DFT results

compound, symmetry, case, theory, remark, result
Cd₄La₃, Immm, -, MACE-MPA-0 (machine-learned potential), -, shear modulus (Hill average) 10.88 GPa; Young's modulus (Hill average) 29.59 GPa; Poisson's ratio (Hill average) 0.360; longitudinal speed of sound in a polycrystal 2.656 km/s; transverse speed of sound in a polycrystal 1.244 km/s; elastic Debye temperature 135.3 K
NiPdCoSi₆, P3m1, -, MACE-MPA-0 (machine-learned potential), -, shear modulus (Hill average) 43.34 GPa; Young's modulus (Hill average) 119.7 GPa; elastic constant C11 220.4 GPa; elastic constant C12 131.4 GPa; elastic constant C13 142.7 GPa; elastic constant C33 241.8 GPa
Pt₇Co, Fm3̄m, -, EAM (force field), -, shear modulus (Hill average) 76.29 GPa; Young's modulus (Hill average) 210.4 GPa; elastic constant C11 361.1 GPa; elastic constant C12 254.4 GPa; elastic constant C44 96.94 GPa; Poisson's ratio (Hill average) 0.379
VNi7, Fm-3m, -, DFT (LDA), doubtful, shear modulus (Hill average) 109.7 GPa; Young's modulus (Hill average) 288.5 GPa; elastic constant C11 344.3 GPa; elastic constant C12 216.4 GPa; elastic constant C44 157.5 GPa; Poisson's ratio (Hill average) 0.314
MnScGe, P6̄2m, -, SevenNet-l3i5 (machine-learned potential), -, shear modulus (Hill average) 39.15 GPa; Young's modulus (Hill average) 103.9 GPa; elastic constant C11 140.9 GPa; elastic constant C12 67.05 GPa; elastic constant C13 86.92 GPa; elastic constant C33 143.7 GPa
Ni₇Mn, P4/mmm, -, MACE-MPA-0 (machine-learned potential), -, shear modulus (Hill average) 95.78 GPa; Young's modulus (Hill average) 247.5 GPa; highest zone-centre vibration of the computed cell 284.1 cm⁻¹; Poisson's ratio (Hill average) 0.292; longitudinal speed of sound in a polycrystal 6.134 km/s; transverse speed of sound in a polycrystal 3.326 km/s
Ti3Nb3Ge4, Amm2, -, SevenNet-l3i5 (machine-learned potential), -, shear modulus (Hill average) 62.75 GPa; Young's modulus (Hill average) 164.0 GPa; Poisson's ratio (Hill average) 0.306; longitudinal speed of sound in a polycrystal 5.637 km/s; transverse speed of sound in a polycrystal 2.978 km/s; elastic Debye temperature 387.5 K
MgLi₂F₄, Cmmm, -, PET-MAD-S 1.6+D3(BJ) (machine-learned potential), -, shear modulus (Hill average) 34.02 GPa; Young's modulus (Hill average) 84.61 GPa; Poisson's ratio (Hill average) 0.243; longitudinal speed of sound in a polycrystal 6.035 km/s; transverse speed of sound in a polycrystal 3.514 km/s; elastic Debye temperature 541.8 K
PtGaV₆, Pm3̄, -, MACE-MPA-0 (machine-learned potential), -, shear modulus (Hill average) 68.14 GPa; Young's modulus (Hill average) 178.0 GPa; elastic constant C11 246.9 GPa; elastic constant C12 106.5 GPa; elastic constant C44 66.82 GPa; Poisson's ratio (Hill average) 0.306
PtW₂Ta, Fm3̄m, -, PET-OMat-S (machine-learned potential), -, shear modulus (Hill average) 42.22 GPa; Young's modulus (Hill average) 119.6 GPa; elastic constant C11 241.4 GPa; elastic constant C12 237.7 GPa; elastic constant C44 131.8 GPa; Poisson's ratio (Hill average) 0.417
Mn₂MgSSe₂, Imm2, lattice parameters set to MgZn₂SSe₂ values, MACE-MPA-0 (machine-learned potential), -, shear modulus (Hill average) 9.21 GPa; Young's modulus (Hill average) 26.22 GPa; Poisson's ratio (Hill average) 0.423; longitudinal speed of sound in a polycrystal 4.276 km/s; transverse speed of sound in a polycrystal 1.558 km/s; elastic Debye temperature 183.5 K
V3Mn3Sb2, R32, -, SevenNet-l3i5 (machine-learned potential), -, shear modulus (Hill average) 24.69 GPa; Young's modulus (Hill average) 69.25 GPa; elastic constant C11 159.0 GPa; elastic constant C12 107.3 GPa; elastic constant C13 91.42 GPa; elastic constant C33 167.0 GPa
PtLiRbF₆, P3̄1c, -, DFT-PBEsol, -, shear modulus (Hill average) 11.41 GPa; Young's modulus (Hill average) 29.90 GPa; highest zone-centre vibration of the computed cell 615.0 cm⁻¹; energy relative to the P312 order -0.015 meV/atom; Poisson's ratio (Hill average) 0.310; longitudinal speed of sound in a polycrystal 3.045 km/s
Al₂Cu₂MgCa, P3̄m1, -, SevenNet-0 (machine-learned potential), -, shear modulus (Hill average) 25.56 GPa; Young's modulus (Hill average) 67.53 GPa; elastic constant C11 120.5 GPa; elastic constant C12 62.33 GPa; elastic constant C13 37.98 GPa; elastic constant C33 75.32 GPa
Zr₂HfGaN₄, P2/m, -, SevenNet-l3i5 (machine-learned potential), -, shear modulus (Hill average) 95.30 GPa; Young's modulus (Hill average) 252.6 GPa; Poisson's ratio (Hill average) 0.326; longitudinal speed of sound in a polycrystal 6.546 km/s; transverse speed of sound in a polycrystal 3.330 km/s; elastic Debye temperature 488.6 K
IrMo₃N, Pm3̄m, -, PET-OMat-S (machine-learned potential), -, shear modulus (Hill average) 136.4 GPa; Young's modulus (Hill average) 354.4 GPa; elastic constant C11 553.4 GPa; elastic constant C12 164.8 GPa; elastic constant C44 107.3 GPa; Poisson's ratio (Hill average) 0.299
Zn₃Hg₃SSe₅, P3m1, lattice parameters set to Hg₃Cd₃SSe₅ values, DFT-PBEsol, -, shear modulus (Hill average) 19.36 GPa; Young's modulus (Hill average) 48.48 GPa; elastic constant C11 56.92 GPa; elastic constant C12 21.16 GPa; elastic constant C13 16.07 GPa; elastic constant C33 74.16 GPa
CoFe₄Ta₅, P4/mmm, -, PET-OMat-S (machine-learned potential), -, shear modulus (Hill average) 60.99 GPa; Young's modulus (Hill average) 166.6 GPa; elastic constant C11 280.8 GPa; elastic constant C12 170.7 GPa; elastic constant C13 167.2 GPa; elastic constant C33 287.9 GPa
Ga₅In₂N₇, R3m, -, GFN1-xTB (tight binding), -, shear modulus (Hill average) 44.41 GPa; Young's modulus (Hill average) 114.8 GPa; elastic constant C11 154.8 GPa; elastic constant C12 60.12 GPa; elastic constant C13 55.57 GPa; elastic constant C33 178.3 GPa
Cu5SnPb, P4/mmm, -, PET-OMat-S (machine-learned potential), -, shear modulus (Hill average) 16.44 GPa; Young's modulus (Hill average) 46.16 GPa; elastic constant C11 88.19 GPa; elastic constant C12 81.79 GPa; elastic constant C13 65.54 GPa; elastic constant C33 123.0 GPa
HgZnTe2, P63mc, -, DFT-PBEsol, -, shear modulus (Hill average) 16.90 GPa; Young's modulus (Hill average) 45.01 GPa; elastic constant C11 66.59 GPa; elastic constant C12 35.61 GPa; elastic constant C13 29.05 GPa; elastic constant C33 80.40 GPa
InGa3As3Sb, R3m, -, MACE-MPA-0 (machine-learned potential), -, shear modulus (Hill average) 20.77 GPa; Young's modulus (Hill average) 54.43 GPa; elastic constant C11 76.98 GPa; elastic constant C12 29.94 GPa; elastic constant C13 30.07 GPa; elastic constant C33 98.89 GPa
Cs2MgPb, Cmcm, -, SOGGA, -, shear modulus (Hill average) 5.07 GPa; Young's modulus (Hill average) 13.17 GPa; Poisson's ratio (Hill average) 0.298; longitudinal speed of sound in a polycrystal 1.983 km/s; transverse speed of sound in a polycrystal 1.063 km/s; elastic Debye temperature 98.65 K
Ag₅Cu, Cmmm, -, PET-OMat-S (machine-learned potential), -, shear modulus (Hill average) 21.97 GPa; Young's modulus (Hill average) 61.07 GPa; Poisson's ratio (Hill average) 0.390; longitudinal speed of sound in a polycrystal 3.507 km/s; transverse speed of sound in a polycrystal 1.490 km/s; elastic Debye temperature 195.6 K